First-principles data

With GGA-PBEsol, we obtain for the Ti4AlSnC2 (11-20) surface (P-6m2, hexagonal) (t_film = 7.7 Å) a work function of 3.53 eV.

Calculations on the neutral Se vacancy (VSe) (site 3 of 4) in Cd3SSe2 (P3m1, trigonal) (simulation box of 36 atoms) with HSE yield a calculated widest DOS gap near the Fermi level EF of 1.773 eV and a calculated energy separation between the highest filled and lowest empty states of 1.773 eV.

With WC, we obtain for N substituting for O (site 2 of 4) in Na2BSO4F3 (P-1) (12.5% N) a M_tot per cell of 1 Bohr magnetons and a largest single-site spin moment (m_max) of 0.769 Bohr magnetons.

Calculations on a C substitutional on N (CN) (next to 3 Cr and 3 Ti) in CrTi2ZrN4 (R3m, rhombohedral) (1 of 16 replaced) with GGA-PBEsol yield a density of states N(E) averaged over approximately EF ± 0.4 eV of 0.392 states/eV per atom, a spin polarisation of the electronic states near the Fermi level of 3.64 %, a M_tot per cell of 8.247 Bohr magnetons and a largest single-site spin moment (m_max) of 2.007 Bohr magnetons.

With HSE, we obtain for CaPdCd (Pnma, orthorhombic) a density of states N(E) averaged over approximately EF ± 0.4 eV of 0.362 states/eV per atom.

With r²SCAN, we obtain for Hf5Pt3 (I4/mcm) a density of states N(E) averaged over approximately EF ± 0.4 eV of 0.959 states/eV per atom.

With GGA-PBEsol, we obtain for the CdSnGe2O6 (0 0 1) surface (C2/c, monoclinic) (t_film = 7.9 Å) a calculated direct gap Eg,dir of 1.511 eV.

Calculations on the neutral Al vacancy (VAl) in sodalite-type Cd4Al6O12S (vs. pure elements, 46 atoms/cell) with AM05 (remark: doubtful: it includes the strain energy of another functional's geometry) yield a formation enthalpy of 13.46 eV.

Calculations on IrAsTe (P21/c, monoclinic) with PET-OMAD-S (machine-learned potential) yield a bulk modulus K of 134 GPa.

Calculations on a Cl substitutional on S (ClS) (site 1 of 8) in BeCdZn2S4 (Cm, monoclinic) (1 of 16 replaced) with r²SCAN+rVV10 (remark: doubtful: it includes the strain energy of another functional's geometry) yield an energy of substitution of 1.22 eV.

Calculations on the IrPTe (0 0 1) surface (P213, cubic) (t_film = 15.1 Å) with HSE yield a surface energy per unit area of 1.29 J/m2.

With HSE, we obtain for the (11-20) surface of Cd4Se3Te (R3m) (4.4 Å film) an EA of 3.43 eV.

With vdW-DF2, we obtain for the Mg3Y3PdCu2 (10-10) surface (P-62m, hexagonal) (t_film = 19.2 Å) a work function of 2.59 eV.

With HSE, we obtain for ZrMnZn2Cu2 (Imm2, orthorhombic) a density of states N(E) averaged over approximately EF ± 0.4 eV of 0.424 states/eV per atom, a spin polarisation of the electronic states near the Fermi level of -73.50 % and a largest single-site spin moment (m_max) of 4.257 Bohr magnetons.

Calculations on the SrMnSb2 (1 0 1) surface (P4/nmm, tetragonal) (t_film = 4.1 Å) with MACE-MPA-0 (machine-learned potential) (remark: not the ground state) yield a surface energy per unit area of 0.53 J/m2.

Calculations on a neutral Mg interstitial in MgCd2SnO4 (Amm2) (32-atom cell, from the pure elements) with r²SCAN+rVV10 (remark: doubtful: it includes the strain energy of another functional's geometry) yield a formation enthalpy of -0.46 eV.